First-principles data

SnLa2SrN4 [Cmcm] was studied in DFT-HSE06, where its theoretical smallest direct band-gap energy Eg,dir equals 1.96 eV, its bandgap calculated with spin–orbit coupling (SOC) equals 1.49 eV and its theoretical minimum direct band gap with spin-orbit coupling equals 1.95 eV.

Within r2SCAN+rVV10, RuBaGe [P4/nmm] is found to have an average Bader volume per Ba atom of 31.5 Å³, an average Bader volume per Ru atom of 19.4 Å³ and an average Bader volume per Ge atom of 24.8 Å³.

Within r2SCAN+rVV10 shifted to the HSE06 gap, Cs3MgBr5 [I4/mcm] is found to have a direct-transition absorption onset at α = 1 × 10⁴ cm⁻¹ of 5.31 eV, a theoretical E_onset − Eg of 0.14 eV, a direct-transition absorption onset at α = 10 × 10⁴ cm⁻¹ of 6.50 eV, an absorption coefficient at 589 nm from direct transitions of 0.00 per μm and an ideal PCE at 0.5 μm absorber thickness (direct transitions only) of 0.0 %.

La4AsTe2S [P2/m] was studied in r2SCAN+rVV10, where its ⟨ε2^inter⟩ (800–2500 nm) equals 16.

BaCd2(PO4)2 [R-3] was studied in DFT-HSE06, where its theoretical smallest direct band-gap energy Eg,dir equals 4.47 eV and its bandgap calculated with spin–orbit coupling (SOC) equals 4.45 eV.

Within DFT-HSE06, EuCdSn [P63mc] is found to have a theoretical electronic band gap of 0.00 eV.

Within r2SCAN+rVV10, Cu2PbCs2Br6 [C2/m] is found to have a me*[010] of 0.29 m₀, a conduction-band effective mass at 7° from the c axis of 0.31 m₀ and a me* at 7° from the (100) plane normal of 0.39 m₀.

The 197Au Mössbauer spectrum of Cr2AuTe4 [Fd-3m] was studied in r2SCAN+rVV10, where its Au quadrupole splitting equals 0.00 mm/s.

Within r2SCAN+rVV10, RbCuSe4 [P212121] is found to have an average Bader volume per Rb atom of 26.8 Å³, an average Bader volume per Cu atom of 14.9 Å³ and an average Bader volume per Se atom of 29.3 Å³.

Within DFT-r2SCAN, ZrSc2S3 [P6_3/mmc] is found to have a width of the hyperbolic region of 0.00 eV and a ⟨ε2^inter⟩ (800–2500 nm) of 45.

Ag3CuBa4 [Pmm2] was studied in DFT-r2SCAN, where its closest Cu–Ag contact distance equals 2.81 Å, its nearest-neighbour Ag–Ag distance equals 2.94 Å, its closest Ba–Cu contact distance equals 3.33 Å and its closest Ba–Ag contact distance equals 3.36 Å.

Within DFT-r2SCAN, TiPt [Cmcm] is found to have a titanium 3d occupation number per atom of 2.8, a mean energy of the filled titanium 3d states measured from the Fermi level of -2.43 eV, a platinum 5d occupation number per atom of 8.9 and a mean energy of the filled platinum 5d states measured from the Fermi level of -4.28 eV.